* substrate-free Hf0.5Zr0.5O2 film 6 cation layers thick, cut parallel to the (101) plane of the tetragonal P42/nmc crystal, indexed on a 3.6 × 3.6 × 5.2 Å cell, Hf/Zr in alternating planes, bare, 2 In_Hf + 1 V_O per 45 Å² cell, dopants in the middle layers: PBEsol on r2SCAN+rVV10 geometries (remark: not checked against measurements; the doped film is only metastable; includes a rearrangement of a face) solution energy (taking up bixbyite In2O3 and giving off monoclinic HfO2) 0.576 eV per In, magnitude of the change on doping in the vacuum-level step 0.29 eV